First-principles data

When Be2GeO4 (P21/c) (temperature: 300, bands: hse06, carriers: electrons, doping: 19) is calculated with strained cells' stresses (r2SCAN), the longitudinal modulus, as AMSET was given it is 222 GPa.

When KNa₂BN₂ (I4/mmm, No. 139) is calculated with strained cells' stresses (r2SCAN), the longitudinal modulus, as AMSET was given it is 61 GPa.

We ran strained cells' stresses (r2SCAN+rVV10) on MgSb₂I₂ (R-3m, No. 166) (temperature: 300, bands: hse06, carriers: holes, doping: 19) and found that its longitudinal modulus, as AMSET was given it is 34 GPa.

We ran strained cells' stresses (r2SCAN+rVV10) on LuSI (Pmmn) (temperature: 300, carriers: holes, doping: 19) and found that its longitudinal modulus, as AMSET was given it is 47 GPa.

When InTiTaO₆ (P2₁/c, No. 14) is calculated with strained cells' stresses (r2SCAN), the longitudinal modulus, as AMSET was given it is 302 GPa.

We ran strained cells' stresses (r2SCAN+rVV10) on Pb₂TiGeO₆ (I4mm, No. 107) (temperature: 300, bands: hse06, carriers: holes, doping: 19) and found that its longitudinal modulus, as AMSET was given it is 170 GPa.

We ran strained cells' stresses (r2SCAN) on KTaWN₄ (I-4, No. 82) (temperature: 300, bands: hse06, carriers: holes, doping: 19) and found that its longitudinal modulus, as AMSET was given it is 51 GPa.

We ran strained cells' stresses (r2SCAN) on magnesium orthogermanate (P4₁22, No. 91) (temperature: 300, bands: hse06, carriers: electrons, doping: 19) and found that its longitudinal modulus, as AMSET was given it is 282 GPa.